[HSE12s] RuPt3Al4 (space group P4/mmm, No. 123): second-order elastic constant C33 = 273.9 GPa, second-order elastic constant C44 = 97.20 GPa, Poisson's ratio (Voigt–Reuss–Hill average) = 0.317, longitudinal wave speed cL in a polycrystal = 5.304 km/s, polycrystalline transverse sound velocity = 2.743 km/s, Debye temperature from elastic constants = 380.6 K
[DFT-HSE06] NiAl3 (space group Pmmm, No. 47), under biaxial strain of -2.4% in the (010) plane, other dimensions fixed: electronic density of states near the Fermi level (within about 0.2 eV) = 0.291 states/eV per atom, mean Fermi velocity ⟨vF⟩ = 9.844 10⁵ m/s